Computed values

interstitial H atom close to the interface between SiO2 and 4H-SiC(1-100), z = 1.8 Å into a-SiO2 (z = 0 at interface 2), nearest bonded atoms 1 O at q = +1 and 1 C at q = -1 | TASK (remark: one site in one model; the H stays a proton, with its electrons on the stack's own atoms; the same calculation in HSE06 missed its lab check) | transition level above valence band of 4H-SiC (+1/0) 0.17 eV
amorphous InGaZnO4, In atom (bonded to 6 O; 3.75 Å from the defect) at an O vacancy with one H 3.5 Å away (charge -1; as H on metal; the missing O was bonded to 3 In and 1 Ga; the metals nearest to the vacant site are In at 1.6 Å, In at 1.8 Å, In at 2.2 Å, Zn at 3.5 Å and Ga at 3.6 Å) | DFT (r2SCAN) (remark: not checked against measurements; a learned potential made the glass; metals trap two of the electrons, and in HSE06 such forms are almost never as stable as charge +1; without the cell's charged background, about 0.2 eV higher per unit of positive charge; with the core hole its sign may differ) | initial-state In 1s binding-energy shift (relative to its element's mean in the defect-free film) -0.06 eV | initial-state In 1s binding-energy shift (relative to the same atom without the defect) 0.04 eV
SiH2I2 on the Ni-terminated (100) surface of δ-Ni2Si (axes b < a < c) bearing 5.7 CO species per nm², cell cross-section 1.05 nm^2 | rev-vdW-DF2 (remark: this method missed its lab check on clean surfaces; the layer rearranges into a higher form than its reference, and a lower one may exist; it may split as it lands) | adsorption energy (negative if bound) -1.65 eV
monoclinic ZrO2, complex of Hf at the Zr position and an O vacancy, +2 charge state, on the oxygen site with 3 zirconium neighbors between 2.05 and 2.16 Å | DFT (r2SCAN) (remark: such values missed their lab check) | initial-state O 1s binding-energy shift from the perfect crystal (one atom 1.8 Å from the defect's centre) 0.82 eV | initial-state O 1s binding-energy shift from the perfect crystal (one atom 2.0 Å from the defect's centre) 0.55 eV | initial-state O 1s binding-energy shift from the perfect crystal (one atom 2.1 Å from the defect's centre) 0.46 eV | initial-state O 1s binding-energy shift from the perfect crystal (one atom 2.5 Å from the defect's centre) 0.28 eV | initial-state O 1s binding-energy shift from the perfect crystal (one atom 2.7 Å from the defect's centre) 0.39 eV | initial-state O 1s binding-energy shift from the perfect crystal (one atom 3.2 Å from the defect's centre, the lower in value of 2 sorts there) 0.36 eV
aqueous cleavage of the Si-O bond of Si(OSiH3)2(O⁻)-OSiH3 (a cluster model of SiO2 in an alkali) by OH⁻, 3 additional explicit H₂O, etchant at 1 mol L⁻¹, associative reaction path | ωB97M-V/SMD//B3LYP-D4 (remark: this method missed its lab check; continuum solvation is poor at so high a charge) | electronic energy of the reactant complex relative to the separated reactants -47.5 kJ/mol | electronic energy of the first transition state relative to the separated reactants (Si-O forms and H transfer) 4.0 kJ/mol | electronic energy of the intermediate relative to the separated reactants (adduct) -47.6 kJ/mol | electronic energy of the second transition state relative to the separated reactants (Si-O breaks) -32.4 kJ/mol | electronic energy of the product complex relative to the separated reactants -83.3 kJ/mol
pristine tungsten (110) substrate, N atom (bonded to 2 C and Hf, and to W of the surface; one of 3 alike) of intact adsorbed Hf(NEtMe)4, coverage 0.67 × 10¹⁴ cm⁻² | r2SCAN+rVV10 | shortest bond length N-C 1.47 Å | longest bond length N-C 1.48 Å | bond length N-Hf 2.15 Å | bond length N-W (to the surface) 2.36 Å | height above the adsorbate-free surface's top heavy atom 2.5 Å
amorphous Ga-Zn mixed oxide with a molar Ga-to-Zn ratio of 5:1, O atom (bonded to 3 Ga and 1 Zn; to 2 Ga and 1 Zn without the defect; 2.48 Å from the defect) at an O vacancy (charge 0; the missing O was bonded to 2 Ga and 1 Zn; nearest metals Ga at 1.3 Å, Zn at 1.8 Å, Ga at 2.4 Å, Ga at 2.9 Å and Zn at 3.5 Å) | HSE06 on r2SCAN geometries (remark: such values missed their lab check; a learned potential made the glass) | quadrupole coupling C_Q of ¹⁷O 3.44 MHz
ordered Hf0.5Zr0.5O2 (space group Pc), complex of Al at the Zr position and W at the Hf position, polar orthorhombic phase, Hf and Zr in alternate (001) planes, charge -1, spin 1, about C1 symmetry, nucleus: Al with 6 O at 1.89 to 2.08 Å, part of the defect, 3.19 Å from the atom with the most spin | hybrid DFT (HSE06) | quadrupole coupling eQVzz/h of ²⁷Al 2.54 MHz | field-gradient asymmetry η 0.59 | net spin on the atom (in its Voronoi cell) 0.005 electrons | net s spin on the atom (in its PAW sphere) 0.002 electrons | net p spin on the atom (in its PAW sphere) 0.001 electrons
bare α-Al2O3(1-102) slab, ordered monolayer of the carboxylic acid C5H10O2 (R-COOH → RCOO* + H*, R = butyl, H* on a surface anion), packing density 2.74 molecules/nm², 2 per supercell | rev-vdW-DF2 (remark: this kind of calculation missed its lab check; such changes were mostly too negative) | change in work function on coating (the step in the vacuum level, with no band bending) -1.05 eV
the reaction Ru(Me-amd)2(CO)2* → Ru(Me-amd)(CO)2* + Me-amd* on Ru(10-15) precovered with 5.9 CO per nm², 1.69 nm² cell, Me-amd: N,N'-dimethylacetamidinate | RPBE//rev-vdW-DF2 | energy of the transition state less that on the clean surface, both relative to the gas 2.56 eV
isolated Zn atom on 2×1-reconstructed Ge(100) with each dimer atom capped by one H | transition-state theory on rev-vdW-DF2 with r2SCAN+rVV10's prefactor (remark: the same calculation in r2SCAN+rVV10 missed its lab check on barriers; only a scale, as the barrier is under 3 kT) | rate per path of hopping in the easiest direction (100 °C) 2.2e+11 s⁻¹ | rate per path of hopping in the easiest direction (250 °C) 4.4e+11 s⁻¹ | rate per path of hopping in the easiest direction (400 °C) 6.5e+11 s⁻¹
h-BN (space group P63/mmc), N on B's site, at the measured lattice, charge -1, spin 1/2, about Cs symmetry, nucleus: N with 1 N at 1.42 Å and 2 B at 1.43 to 1.47 Å, 1.42 Å from the atom with the most spin, mean of 2 alike | hybrid DFT (HSE06) (remark: a lower, rearranged state exists) | isotropic ¹⁴N hyperfine coupling a -4.74 MHz | axial ¹⁴N hyperfine coupling b (A∥ = a + 2b) 1.13 MHz | quadrupole coupling eQVzz/h of ¹⁴N 3.68 MHz | field-gradient asymmetry η 0.39 | net spin on the atom (in its Voronoi cell) 0.016 electrons | net s spin on the atom (in its PAW sphere) -0.002 electrons
bare In0.5Ga0.5As(110), C atom (bonded to 3 F and C; one of 2 alike) of intact adsorbed hexafluoroacetylacetone (enol), coverage 0.69 per nm² | HSE06 ΔSCF on r2SCAN+rVV10 geometries (remark: not checked against measurements; the alloy is an ordered stand-in; less sure, as electrons probably drifted into a level that the hole pulls down) | core-level C 1s binding-energy shift (relative to C bonded to 3 F and C in gaseous Hhfac, a mean over 2 such atoms) -2.29 eV
3C-SiC (space group F-43m), Au on Si's site, 3C polytype, charge +1, spin 1, about C1 symmetry, nucleus: C with 3 Si at 1.86 to 1.87 Å and 1 Au at 2.12 Å, with the most spin | hybrid DFT (HSE06) (remark: the ground state is unsure) | principal ¹³C hyperfine value (smallest in size) -0.17 MHz | principal ¹³C hyperfine value (middle in size) 4.02 MHz | principal ¹³C hyperfine value (largest in size) 54.2 MHz | core-polarization part of the isotropic ¹³C hyperfine coupling -22.1 MHz
HfO2 on Si(001), O atom (bonded to 3 Hf at 2.03 to 2.16 Å; 4.6 Å from the defect's centre; 4.4 Å into the amorphous HfO2 from the interface) at a Si dangling bond (backed by three Si) with added O (charge -1; 0.1 Å into the amorphous HfO2 from the interface) in a stack | r2SCAN ΔSCF on HSE06 geometries (remark: atoms' shifts narrowly missed their lab check; one small model of the interface) | core-level O 1s binding-energy shift (relative to the mean line inside the amorphous HfO2 without the defect) -0.59 eV
Si(100)-(2×1), with one I on each dimer atom, etch step (*Si)2(*SiI)SiI + MeOH(g) → (*Si)2(*SiI)Si(OCH3) + HI(g) (MeOH replacing I), 1.18 nm² cell | transition-state theory on HSE06-D3(BJ)//r2SCAN+rVV10 (remark: r2SCAN+rVV10 missed its lab check on barriers; includes the strain of a crowded layer) | log10 of the rate of crossing the barrier in s⁻¹ (from the gas at 1 Torr, per free site, 25 °C) -23.3 | log10 of the rate of crossing the barrier in s⁻¹ (from the gas at 1 Torr, per free site, 250 °C) -13.2 | log10 of the rate of crossing the barrier in s⁻¹ (from the gas at 1 Torr, per free site, 600 °C) -7.6 | log10 of the rate constant of crossing the barrier in s⁻¹ (from the adsorbed state, 25 °C) -17.4 | log10 of the rate constant of crossing the barrier in s⁻¹ (from the adsorbed state, 250 °C) -5.9 | log10 of the rate constant of crossing the barrier in s⁻¹ (from the adsorbed state, 600 °C) 0.2
hydroxylated (0001) surface of wurtzite ZnO with 5.6 bridging OH groups per nm², N atom (bonded to 2 C and Hf; one of 2 alike) of intact adsorbed Hf(NMe2)4, coverage 0.92 × 10¹⁴ cm⁻² | r2SCAN+rVV10 (remark: the slab has an unscreened polarization field; a bond of the surface opens) | bond length N-C 1.45 Å | bond length N-Hf 2.09 Å | height above the adsorbate-free surface's top heavy atom 3.2 Å
AlN (wurtzite), Zn content 16.7% and Si content 16.7% of cation sites, +1% biaxially strained (0001) film, disorder represented by a single Al32Zn8Si8N48 SQS, concerted polarization flip through the flat-layered hexagonal structure | DFT-PBEsol (remark: the same calculation in r2SCAN+rVV10 missed its lab check; real films switch at far lower fields) | intrinsic coercive field from the path's steepest slope (forward) 35.0 MV/cm | intrinsic coercive field from the path's steepest slope (backward) 35.0 MV/cm
Cr-doped wurtzite GaN with Cr on 4.17% of cation sites, relaxed lattice parameters and positions (zero stress), one Ga46Cr2N48 SQS, no configurational averaging | HSE06 on r2SCAN+rVV10 geometries (remark: this method missed its lab check) | calculated band gap (counting any defect levels) 1.96 eV
bare monoclinic HfO2(001), F atom (bonded to B, and to Hf of the surface; F-B 1.57 Å, F-surface Hf 2.08 Å) of intact adsorbed BF3, coverage 0.95 per nm² | r2SCAN on r2SCAN+rVV10 geometries (remark: the surface is metastable, as it has a lower form; partly dissociated, with a bond stretched by over 18%; at best metastable, as a reacted form is lower; a bond of the surface opens) | Bader charge of F (ground state) -0.81 e | Bader charge of F (with the core hole, counting its charge) -0.03 e | adsorbate's gain of Bader electrons with the core hole (which overstates the charge transfer) 0.20
tetragonal SrTiO3 (space group I4/mcm), Ir on Ti's site, charge 0, spin 1/2, about C1 symmetry, nucleus: O with 2 Ti at 1.88 to 2.03 Å and 2 Sr at 2.67 to 2.69 Å, 4.44 Å from the atom with the most spin | hybrid DFT (HSE06) (remark: some of the distortion may be the host's own) | principal ¹⁷O hyperfine value (smallest in size) 0.32 MHz | principal ¹⁷O hyperfine value (middle in size) 0.34 MHz | principal ¹⁷O hyperfine value (largest in size) -3.25 MHz | core-polarization part of the isotropic ¹⁷O hyperfine coupling 0.92 MHz
amorphous multicomponent oxide with In, Ga and Zn cations in a mole ratio of 10:1:1, O atom (bonded to 4 In; 3.94 Å from the defect) at an O vacancy holding one H (charge -1; as H on metal; the missing O was bonded to 4 In; nearest metals In at 2.0 Å, In at 2.4 Å, Zn at 2.6 Å, In at 2.8 Å and In at 2.8 Å) | DFT (r2SCAN) (remark: such values missed their lab check; a learned potential made the glass; it may ionize in a larger cell; metals trap two of the electrons, and in HSE06 such forms are almost never as stable as charge +1; includes a lasting rearrangement of the glass) | quadrupole coupling C_Q of ¹⁷O 2.85 MHz | field-gradient asymmetry η 0.55
LiF(100) surface, ligand transfer F* + Hhfac → hfac* + HF, which hands hfac to a top Li atom (originally bonded to 5 F), 1.18 nm^2 surface supercell | ωB97M-V//r2SCAN+rVV10 (remark: r2SCAN+rVV10 missed its lab check on barriers; a higher saddle may lie on the way; a lower path may exist; no saddle was found; the barrier may be largely the molecule's release from another site; the product has a lower form) | overall barrier (largest rise from any state to a later one, desorption included) 1.86 eV
amorphous SiO2 surface model (OH coverage = 4.1 nm⁻²), band of the symmetric Si-Cl stretch of Cl bonded to Si (mixed with the skeletal bend at Si bonded to two Cl, O and Si; Si-Si stretch of Si bonded to three Cl and Si; the lower in wavenumber of 2 such; one mode per cell) at the reacting site after the step O-H* + Si2Cl6 → O-Si(SiCl3)Cl2* + HCl (SiCl3 = trichlorosilyl), supercell cross-section 1.5 nm² | r2SCAN+rVV10 (remark: one small patch, and a learned potential made the glass; the product may have lower forms; less sure, as it couples to atoms that were held) | share of the named motion in the band 46 %